formula & case & theory & Wiberg bond order from Sn to the ligand's sulfuryl O & lowest Wiberg index between tin and a hydroxo ligand & maximum Sn–OH Wiberg bond index & smallest Wiberg bond order among the Sn–OH2 bonds & maximum tin–water bond order (Wiberg) \\
\hline
neutral complex [Sn(SO4)(OH)2(H2O)3] in water & octahedral, singlet, ligand bound by 1 sulfuryl O; ligand, in any protonation state: sulfate & ωB97M-V/SMD//B3LYP-D4 with no outer waters & 0.48 & 0.66 & 0.67 & 0.33 & 0.36 \\